orthorhombic Ni2Ta4S7O5 (Amm2, #38); hybrid DFT (HSE06) (remark: doubtful: the cell and its end members may not have kept one structure); NiTa2O6–NiTa2S6 mixing energy (P42/mnm endmembers as reference): 77.74 meV per atom
monoclinic NiTa2S2O4 (Cm, #8); hybrid DFT (HSE06) (remark: doubtful: the cell and its end members may not have kept one structure); NiTa2O6–NiTa2S6 mixing energy (P42/mnm endmembers as reference): 104.9 meV per atom